| Compound | Space group | Method | G [GPa] | Tensile modulus [GPa] | Negative ratio of transverse to axial strain | Mass per unit volume [g/cm3] | Incompressibility K [GPa] | Universal anisotropy index (5G_V/G_R + K_V/K_R − 6) |
|---|---|---|---|---|---|---|---|---|
| TlScMo2O8 | P-3m1 | r2SCAN | 19.1 | 49.1 | 0.29 | 4.35 | 33.1 | 0.95 |